KTeS₃ (space group #2) by r²SCAN+rVV10 => theoretical lowest direct bandgap 1.57 eV, theoretical E_g^SOC 1.45 eV
Y3Au2Al4 (space group C2/m) by r²SCAN => density of states at the Fermi energy 0.38 per eV per atom
Cu2Zn3 (space group P-3m1) by r²SCAN => maximum ρλ over the transport axes 7.80 ×10⁻¹⁶ Ω m²
KHgC₂N₂I (space group #63) by r²SCAN+rVV10 => distance to the convex hull 368 meV per atom, cohesive energy (E_coh) 4.15 eV atom⁻¹, crystal density 4.15 g/cm3, DFT+SOC formation energy -0.133 eV atom⁻¹